Computed values

rhombohedral RhCu2Sn4 [R-3m] by DFT (r2SCAN) => formation energy per atom -0.10 eV per atom
NiCu5Ga2 [Pbam] by DFT (r2SCAN) => formation energy per atom -0.13 eV per atom
hexagonal Ba2Au2SnAs [P-6m2] by DFT (r2SCAN) => formation energy per atom -0.92 eV per atom
tetragonal ScAuGa2 [P4/mmm] by DFT (r2SCAN) => formation energy per atom -0.57 eV per atom
orthorhombic Y2Ni4Ga3 [Cmce] by DFT (r2SCAN) => formation energy per atom -0.55 eV per atom
monoclinic PdCuAg4 [C2/m] by DFT (r2SCAN) => formation energy per atom 0.01 eV per atom
orthorhombic La3YBi4 [Cmmm] by r2SCAN+rVV10 => formation energy per atom -1.25 eV per atom
perovskite CeLuO3 by r2SCAN+U => formation energy per atom -3.86 eV per atom
tetragonal Rb2NpBr2Cl4 [I4/mmm] by r2SCAN+rVV10 => formation energy per atom -2.17 eV per atom
tetragonal Hg2SnSe4 [I-42m] by r2SCAN+rVV10 => formation energy per atom -0.31 eV per atom
monoclinic Nb6CP2 [P21/c] by DFT (r2SCAN) => formation energy per atom -0.74 eV per atom
orthorhombic Zn5Al3 [Cmmm] by DFT (r2SCAN) => formation energy per atom 0.04 eV per atom